DFT results

According to BEEF-vdW, the rubidium lithium bismuth antimonide Rb4Li2BiSb (Amm2, #38) has a volume of 42.7 Å³ per atom.
According to MACE-MPA-0 (machine-learned potential), intermetallic TaPt2 (Cmcm, #63) (ε_[100] = +0.75%, uniaxial) has an energy relative to the unstrained cell of 1.001 meV/atom and a uniaxial stress, positive in tension of 2.586 GPa.
At the r2SCAN+D3(BJ) level, ScBiO2I2 (P4mm, #99) (cell parameters taken from YBiO2I2) shows a computed smallest direct gap of 2.471 eV.
According to HSE06, PbSiGe2 (C2/m) has a density of states within about 0.2 eV of the Fermi level of 0.025 states/eV per atom.
According to r2SCAN, ordered LaBr2I0.5Cl0.5 (Amm2, #38) ([010]–[100] shear strain: +2.4%) has an energy relative to the unstrained cell of 1.122 meV/atom and a shear stress of 0.440 GPa.
At the HSE06 level, Cd2Si2BiAs3 (C2, #5) shows a computed smallest direct gap of 0.634 eV and a hole mass (harmonic mean over directions) of 0.098 m_e.
At the PET-OMAD-S (machine-learned potential) level, In3GaAlSb5 (R3m) shows a formation energy of -0.08 eV per atom.
At the PET-OMAD-S+D3(BJ) (machine-learned potential) level, ordered Ca2SiSe3.5S0.5 (Pm, #6) ((100)-plane biaxial strain: +1.6%) shows an energy relative to the unstrained cell of 2.707 meV/atom and a mean in-plane stress, positive in tension of 1.140 GPa.
At the r2SCAN level, intermetallic TaCu (Pnma, #62) shows a density of states within about 0.2 eV of the Fermi level of 0.614 states/eV per atom.
At the HSE06 level, Ga2Al2PAs3 (P3m1) shows a computed smallest direct gap of 1.917 eV.
At the HISS level, C4O6 (P21/c, #14) (pressure: 2 GPa) shows a computed band gap of 5.95 eV.
According to mBEEF, ordered Mg0.75Cd0.125Zn0.125 (I4/mmm, #139) has a formation energy of -0.04 eV per atom.
According to PBEsol, CsBa2TlI6 (R3) has a lowest optical phonon at the zone centre (negative if imaginary) of 21.36 cm⁻¹, a mean electronic relative permittivity of 3.513, a long-wavelength refractive index (mean over directions) of 1.874 and a birefringence (extraordinary less ordinary index) of -0.023.
At the HSE06 level, the hafnium titanium silicide HfTiSi (P4/nmm, #129) (ε_[110] = +2.4%, uniaxial) shows a density of states within about 0.2 eV of the Fermi level of 0.565 states/eV per atom, an energy relative to the unstrained cell of 5.986 meV/atom and a uniaxial stress, positive in tension of 4.803 GPa.
According to r2SCAN, lutetium monotelluride (LuTe) (P4/nmm, #129) (remark: doubtful) has a phonon-limited resistivity at 300 K of 97.8 μΩ cm.
According to HSE06, the scandium hafnium indium carbide Sc2HfInC (P4/mmm, #123) (ε_[110] = +1.5%, uniaxial) has a density of states within about 0.2 eV of the Fermi level of 0.327 states/eV per atom, an energy relative to the unstrained cell of 2.795 meV/atom and a uniaxial stress, positive in tension of 3.189 GPa.
According to PET-MAD-S 1.6 (machine-learned potential), Rb2NaAsBr2Cl4 (I4/mmm, #139) has a formation energy of -1.61 eV per atom.
At the PBEsol level, ellisite (Tl3AsS3) (R3m) shows a lowest optical phonon at the zone centre (negative if imaginary) of 24.75 cm⁻¹.
According to HSE06, Ba2SrLa3Ca6 (I4mm) (-1.5% biaxial strain in the (110) plane) has a volume of 46.4 Å³ per atom.
According to HSE06, intermetallic V2Pt3Zn (P4/mmm, #123) (ε_[001] = -0.75%, uniaxial) has a lowest optical phonon at the zone centre (negative if imaginary) of 69.82 cm⁻¹.
According to r2SCAN, HfNbSiN (R3m) has a resistivity times mean free path, ρλ (in the basal plane) of 29.62 10⁻¹⁶ Ω m² and a resistivity times mean free path, ρλ (along c) of 43.02 10⁻¹⁶ Ω m².
According to HSE06, the zinc indium tin oxide ZnIn2SnO6 (R3, #146) (ε_[0001] = -2.4%, uniaxial) has a computed band gap of 2.98 eV.
According to PBEsol, LuMoN3 (Ama2) has a hole mass (harmonic mean over directions) of 0.774 m_e, a shear modulus (Hill average) of 65.18 GPa, a Young's modulus (Hill average) of 169.2 GPa, a Poisson's ratio (Hill average) of 0.298 and a longitudinal speed of sound in a polycrystal of 5.479 km/s.
At the PET-OMAD-S (machine-learned potential) level, the lanthanum yttrium aluminum nitride LaY2AlN (P4/mmm, #123) shows a shear modulus (Hill average) of 48.74 GPa, a Young's modulus (Hill average) of 120.9 GPa, a highest zone-centre vibration of the computed cell of 352.6 cm⁻¹, a Poisson's ratio (Hill average) of 0.240, a longitudinal speed of sound in a polycrystal of 5.229 km/s and a transverse speed of sound in a polycrystal of 3.059 km/s.